| compound | symmetry | system | theory | remark | result |
|---|---|---|---|---|---|
| Be2Co4NaAs2 | P4/mmm | - | DFT (r2SCAN) | - | shear modulus 46 GPa; Young's modulus 103 GPa |
| orthorhombic Sc$_2$Se$_2$S | Fddd | - | DFT (r2SCAN) | - | net moment 0.00 μB per atom |
| NiRuP | F-43m | - | DFT (r2SCAN) | - | bulk modulus 240 GPa |
| perovskite Mn$_2$FeSbO$_6$ | - | neutral oxygen monovacancy (V$_\text{O}$), O-rich conditions | r²SCAN+U | - | defect formation energy 3.86 eV |
| tetragonal Ag$_2$WTe$_4$ | I$\bar{4}$2m | - | HSE06 with spin-orbit coupling | - | calculated band gap 0.85 eV |
| triclinic Li$_2$Mo$_3$Se$_3$S | P1 | - | r²SCAN+rVV10 | - | calculated band gap 1.50 eV |
| triclinic Tl$_2$Hf$_2$O$_5$ | P$\bar{1}$ | - | DFT (r2SCAN) | - | bulk modulus 45 GPa |
| tetragonal FeSbO$_4$ | I4$_1$md | - | r²SCAN+U | - | calculated band gap 1.88 eV |
| Mg6PdTe35O78 | P1 | - | DFT (r2SCAN) | - | density 5.76 g/cm³; energy above competing phases 24 meV/atom; cohesive energy 3.87 eV/atom |
| triclinic SrCa$_{15}$LaCu$_{31}$O$_{64}$ | P1 | - | r²SCAN+U | - | volume 11.2 Å³ per atom |
| orthorhombic Ba$_8$Zr$_5$W$_2$O$_{24}$ | Cmmm | - | DFT (r2SCAN) | - | density 6.55 g/cm³; energy above competing phases 47 meV/atom; cohesive energy 6.61 eV/atom |
| CsRb2Bi2Ta3O12 | R-3m | - | DFT (r2SCAN) | - | volume 19.7 Å³ per atom |
| hexagonal CsHf$_3$N$_4$ | P$\bar{6}$m2 | - | DFT (r2SCAN) | the magnetic order is undecided | net moment 0.10 μB per atom |
| hexagonal TiBeSi (11$\bar{2}$4) | P6$_3$/mmc | - | DFT (r2SCAN) | - | work function 4.43 eV |
| Bi14Mo5O36 | C2 | (100) surface | DFT (r2SCAN) | - | adsorption energy of H2O on a metal or metalloid ion -0.63 eV; adsorption energy of NH3 on a metal or metalloid ion -0.65 eV; adsorption energy of H2O on a metal or metalloid ion less that of NH3 0.02 eV |
| hexagonal ordered Fe$_3$Sn$_{0.5}$Ge$_{0.5}$ | P$\bar{6}$m2 | - | DFT (r2SCAN) | - | energy of formation 0.04 eV per atom |
| orthorhombic CaMg$_2$Pt (111) | Pnma | - | DFT (r2SCAN) | - | work function 3.23 eV |
| monoclinic SrMgCdP$_2$ | P2$_1$/c | - | DFT (PBEsol) | - | bulk modulus 59 GPa |
| LiHf2N3 | Immm | neutral N vacancy, N-rich | DFT (r2SCAN) | - | defect formation energy 3.36 eV |
| HoWO4Cl | C2/m | (001) surface | DFT (r2SCAN) | 4f levels left out | ionization potential 8.79 eV |
| triclinic Ag$_{16}$MnAl$_7$SiB$_7$O$_{32}$ | P1 | - | DFT (r2SCAN) | - | shear modulus 37 GPa; Young's modulus 102 GPa |
| NbNaTe2(10-12) slab | P6_3/mmc | - | r²SCAN+rVV10 | - | surface energy 0.61 J/m² |
| orthorhombic MgAl$_6$GeP$_8$ | Pmn2$_1$ | - | DFT (r2SCAN) | - | net moment 0.00 μB per atom |
| monoclinic Co$_4$Sc$_3$Cr$_2$V$_3$O$_{16}$ (100) | P2$_1$ | - | the study of adsorption in HSE06+D4 (starting from r²SCAN's structures) | - | adsorption energy of CO by HSE06+D4 -1.38 eV |